compound & space group & system & method & remark & minimum stable charge q_min [e] \\
\hline
bixbyite In2O3 & - & point defect Rh_In, on the 8a site with 6 O neighbours at a mean 2.18 Å & HSE06 & - & 0.00 \\
4H-SiC & - & point defect N_i & HSE06 & a lower state may be missing; this method missed its lab check & -1 \\
alpha-GeTe & R3m & interstitial Ru & r2SCAN+rVV10 with HSE06 band edges & a lower state may be missing; a charge may not be stable; a further charge may be stable; this method missed its lab check & -2 \\
3R-InSe & - & point defect Ge_Se, on the 3a site with 3 In neighbours at a mean 2.65 Å & HSE06 & a further charge may be stable; a charge may not be stable & -2 \\
ordered InAs0.25P0.75 & P-43m, No. 215 & point defect Ta_i, an ordered alloy & r2SCAN+rVV10 with HSE06 band edges & a lower state may be missing & 0.00 \\
ZnInGaO4 & R3m & Al on Ga's site & DD-RSH-CAM & - & 0.00 \\
cubic TiSrO3 & - & point defect C_Ti & HSE06 & - & 0.00 \\
sinoite (Si2ON2) & - & point defect Sb_Si & DD-RSH-CAM & the carriers may be the host's own; a charge may not be stable; this method missed its lab check & -5 \\
corundum-type Ga2O3 & - & point defect Mn_Ga & r2SCAN with HSE06 band edges & this method missed its lab check & -1 \\
hexagonal BN & - & point defect Ru_B & DD-RSH-CAM & - & -3 \\
zinc-blende AlAs & F-43m & Ni on Al's site & r2SCAN with HSE06 band edges & a charge may not be stable; this method missed its lab check & -2 \\
SnZn2O4 & P4_122, No. 91 & point defect Au_Zn, on the 4c site with 4 O neighbours at a mean 1.99 Å & HSE06 & a further charge may be stable & -1 \\
monoclinic As2Se3 & P21/c & interstitial B & DD-RSH-CAM & a lower state may be missing; this method missed its lab check & -1 \\
wurtzite AlN & P6_3mc, No. 186 & point defect O_i & DD-RSH-CAM & a lower state may be missing; this method missed its lab check & -2 \\
fluorite CeO2 & - & point defect H_i & DD-RSH-CAM & the carriers may be the host's own; a charge may not be stable; not checked against measurements & -1 \\
tungstenite (WS2) & P6_3/mmc, No. 194 & point defect Cu_W & DD-RSH-CAM & a lower state may be missing; this method missed its lab check & -2 \\
zinc-blende GeSi & F-43m & Ta on Ge's site & HSE06 & - & -1 \\
alpha-SnO & P4/nmm & interstitial Ti & r2SCAN+rVV10 with HSE06 band edges & a lower state may be missing; a further charge may be stable; this method missed its lab check & 0.00 \\
ordered Sc0.125Al0.875N & Cm, No. 8 & point defect O_i, an ordered alloy & HSE06 & a lower state may be missing; this method missed its lab check & -2 \\
hawleyite (CdS) & - & point defect W_Cd & r2SCAN with HSE06 band edges & a further charge may be stable & 0.00 \\
MgO & Fm-3m, No. 225 & point defect Cu_Mg & DD-RSH-CAM & this method missed its lab check & -1 \\
hexagonal La2O3 & P-3m1, No. 164 & point defect Ru_La & DD-RSH-CAM & a further charge may be stable & -3 \\
B-Ta2O5 & C2/c, No. 15 & point defect Cr_i & r2SCAN with HSE06 band edges & a lower state may be missing; a further charge may be stable & 0.00 \\
HfO2 & Pca2_1, No. 29 & point defect Si_i & DD-RSH-CAM & a lower state may be missing; the guest may have taken a host atom's site; a further charge may be stable; this method missed its lab check & -4 \\
monoclinic ZrO2 & P21/c & interstitial Pd & DD-RSH-CAM & a lower state may be missing; a further charge may be stable; this method missed its lab check & 0.00 \\
cubic GaP & - & point defect Cr_Ga & r2SCAN with HSE06 band edges & a charge may not be stable; this method missed its lab check & -2 \\
α-Al2O3 & R-3c, No. 167 & point defect Ru_Al & DD-RSH-CAM & - & -5 \\
2H-WSe2 & - & point defect As_W & DD-RSH-CAM & a charge may not be stable; a further charge may be stable; this method missed its lab check & -1 \\
rhombohedral MoS2 & - & point defect Ru_Mo & r2SCAN+rVV10 with HSE06 band edges & a lower state may be missing & -1 \\
1T-HfS2 & - & point defect Ge_Hf & HSE06 & - & -2 \\
ordered Hf0.5Zr0.5O2 & P2_1, No. 4 & point defect Cu_Zr, an ordered alloy & HSE06 & a further charge may be stable; this method missed its lab check & -3 \\
trigonal NbLiO3 & - & point defect W_i & DD-RSH-CAM & a lower state may be missing; a further charge may be stable; this method missed its lab check & 0.00 \\